DFT results

Calculations on anti-CdCl2-type Y2C with r2SCAN yield a maximum atomic magnetic moment μ_max of 0.02 μ_B, a saturation magnetisation μ_0M_s of 0.05 T and a magnitude of the spin polarisation of the Fermi-level density of states of 4 %.
Calculations on Cu3O4 (P4/mnc) with r2SCAN+U, with faces that a learned potential relaxed and DFT didn't yield an E_form of a 5 nm particle from MLFF-relaxed slabs not re-relaxed in DFT of -0.496 eV atom⁻¹.
With r2SCAN+rVV10, we obtain for In2SbAs (P-4m2) a shear modulus of 25 GPa and a Young's modulus of 64 GPa.
Calculations on LaUO4 (I41/amd) with r2SCAN yield a calculated density of 8.83 g/cc, an energy above the lowest-energy combination of other phases of 70 meV atom⁻¹ and an E_coh per atom of 7.14 eV atom⁻¹.
Calculations on LiFe2Ir4Ga (I41/amd) with r2SCAN yield an E_form of -0.30 eV atom⁻¹.
With r2SCAN, we obtain for Mg2VO4 (P4122) (element: O) an O vacancy formation energy E_vac at the surface of 4.12 eV.
Calculations on (CO2)(SO2F2) (P42cm) with r2SCAN+rVV10 yield a self-trapped hole (STH) level above Ev of 0.30 eV and an EST(h⁺) of 0.10 eV.
Calculations on Rh2MnSi (Fm-3m) with r2SCAN yield an E_form of -0.74 eV atom⁻¹.
Calculations on Cu2PtRe3N6 (P-62m) with r2SCAN yield an E_form of -0.15 eV atom⁻¹.
Calculations on Cs2Rb6K6Si4Te3F24 (R-3m) with r2SCAN yield a shear modulus of 7 GPa and a Young's modulus of 19 GPa.
Calculations on Gd2NH3 (I-42d) with HSE06 yield a computed lowest direct bandgap of 2.36 eV and a computed E_gap with SO coupling of 2.23 eV.
Calculations on a neutral Se vacancy in Ra3Ge2Si2Se (Ima2) with r2SCAN+rVV10 yield a change in net magnetic moment per vacancy of 0.00 μ_B.
With r2SCAN, we obtain for Ir8Zn4GaSi3 (P4/mmm) a shear modulus of 84 GPa and a Young's modulus of 226 GPa.
Calculations on Cs2BaZn4Ga4Sb8O32 (P-4) with r2SCAN yield an E_form of -1.79 eV atom⁻¹.
Calculations on NdCoSi (P4/nmm) with PBEsol (remark: 4f moments left out; the magnetic order is undecided) yield a maximum atomic magnetic moment μ_max of 0.32 μ_B, a saturation magnetisation μ_0M_s of 0.06 T, a magnitude of the spin polarisation of the Fermi-level density of states of 61 % and an energy advantage of parallel spin alignment over the best alternative arrangement of 1 meV per magnetic atom.
With r2SCAN, we obtain for Fe9Al2B9 (Cmcm) a maximum atomic magnetic moment μ_max of 2.01 μ_B, a saturation magnetisation μ_0M_s of 1.06 T, a magnitude of the spin polarisation of the Fermi-level density of states of 25 % and an energy advantage of parallel spin alignment over the best alternative arrangement of 11 meV per magnetic atom.
With r2SCAN+rVV10, we obtain for the (010) face of CdSnSbP (Cc) a specific surface energy of 0.65 J/m^2.
Calculations on LaPd6Sn (P4/mmm) with r2SCAN yield an average volume per atom of 17.3 Å^3/atom.
With r2SCAN, we obtain for the (11-20) surface of Sc2Fe3Al (P63/mmc) a specific surface energy of 1.95 J/m^2.
Calculations on H(i) in Al4AsP3 (P3m1) with the study of a defect (r2SCAN+rVV10, against HSE06's band edges) yield a defect formation enthalpy at mid-gap EF under the growth conditions most favourable to the defect of 1.98 eV.
Calculations on Ga3Si4S3 (P3m1) with r2SCAN+rVV10 yield a shear modulus of 29 GPa and a Young's modulus of 72 GPa.
With r2SCAN, we obtain for Al5SnAs3Te (Cm) an E_form of -0.39 eV atom⁻¹.
Calculations on NaTi3VO3 (R3m) with r2SCAN+rVV10 yield a shear modulus of 105 GPa and a Young's modulus of 256 GPa.
Calculations on NaZn3GaSe5 (P212121) with a learned potential, on slabs that it relaxed and DFT didn't yield a Wulff-averaged surface energy from slabs optimized by a machine learning interatomic potential without DFT relaxation of 0.51 J/m^2, a percentage area of the dominant form in the equilibrium habit, from slabs optimised with a machine-learned interatomic potential and not DFT of 30 %, a flatness of the Wulff construction from slabs optimized with a machine-learned interatomic potential and not with DFT of 1.1, a Wulff shape elongation (MLIP-relaxed slabs, no DFT relaxation) of 1 and a sphericity of the equilibrium crystal shape from slabs relaxed with a machine-learning potential rather than DFT of 0.94.
Calculations on Ti4CuGa11 (I4/mmm) with r2SCAN yield a magnetic moment of 0.00 μ_B/atom.
With r2SCAN, we obtain for AgVF6 (Ia-3) an average volume per atom of 13.0 Å^3/atom.
With PBEsol, we obtain for orthorhombic YFeO3 (Pnma) an E_form of -2.49 eV atom⁻¹.
With r2SCAN, we obtain for Li2Nb7O11 (P-3m1) a calculated density of 5.89 g/cc, an E_coh per atom of 6.47 eV atom⁻¹ and a density of states at the Fermi level of 0.158 per eV per atom.
Calculations on La2LuMgSi2O9F (P1) with r2SCAN yield a shear modulus of 54 GPa and a Young's modulus of 137 GPa.
With r2SCAN, we obtain for Rh3Bi2Te (Cmcm) an E_form of -0.24 eV atom⁻¹.
Calculations on Pd4GaAl4 (R-3m) with PBEsol yield an E_form of -0.79 eV atom⁻¹.
Calculations on the (101) face of TaGaAl2 (I4/mmm) with r2SCAN yield a specific surface energy of 1.87 J/m^2.